compound	symmetry	method	result
Pu2AsCl2	P-3m1	r2SCAN+rVV10	distance between the nearest plutonium and chlorine atoms 2.85 Å; distance between the nearest plutonium and arsenic atoms 2.96 Å
In₆SnBi₄	P-6m2, hexagonal	r2SCAN+rVV10	distance between the nearest indium and bismuth atoms 3.12 Å; distance between the nearest indium and tin atoms 3.22 Å
Ta₂WRh₉	P4/mmm, tetragonal	r2SCAN meta-GGA	ε2 at 3 eV excluding the intraband (Drude) term 37; ε2 at 5 eV excluding the intraband (Drude) term 10
Au14InSn	P4/mmm	r2SCAN meta-GGA	reflectance at 450 nm 54 %; reflectance at 550 nm 66 %; reflectance at 633 nm 75 %; reflectance at 650 nm 77 %
SrAg₂SnSe₂S₂	C2, monoclinic	r2SCAN+rVV10	bulk modulus 42 GPa
Hf₂TaNbC₄	P2/m, monoclinic	r2SCAN meta-GGA	modulus of the niobium nuclear quadrupole coupling e²Qq/h 17.8 MHz; highest Nb NQR frequency 2.97 MHz
Ag6Zn6In	P6/mmm	r2SCAN meta-GGA	n(In 5p) per atom summed over filled states 2.8; occupied In 5p band center relative to the Fermi level -3.29 eV
Y₂PdGe₆	Amm2, orthorhombic	r2SCAN meta-GGA	CIELAB lightness 81; redness (a*) 0.00; CIE b* 3; CIE 1976 a,b chroma 3